Calculated properties

compound  space group  system  method  remark  result
(10-10) Br5Mg4P surface  P-62m, No. 189  20.4 Å thick  CHGNet 0.3.0 (machine-learned potential)  -  surface energy 0.07 J/m²
PbMgSeTe  R3m  neutral Te vacancy, 28-atom cell  WC  doubtful  calculated widest gap near the Fermi level 0.479 eV